First-principles data

When orthorhombic MgCo₂Sn₂ (Pmmn) is calculated with r2SCAN, the Bader volume averaged over Mg sites is 5.8 Å^3, the Bader volume averaged over Co sites is 16.9 Å^3 and the Bader volume averaged over Sn sites is 23.4 Å^3.
When tetragonal SrAu₆Ge₂ (P4/mmm) is calculated with r2SCAN, the elastic shear modulus is 20.2 GPa, the elastic modulus is 56.5 GPa, the negative ratio of transverse to axial strain is 0.40, the density ρ is 13.2 g/cm³, the bulk modulus B is 93.9 GPa and the universal anisotropy index A^U is 4.1.
We ran r2SCAN on ScTiRhPt (F-43m) and found that its volume per atom is 16.2 Å^3/atom.
We ran r2SCAN on tetragonal BaMgIr (P4/nmm) and found that its CIELAB lightness L* is 77, its CIELAB a* is -1, its colour coordinate b* is 2 and its CIELAB chroma is 2.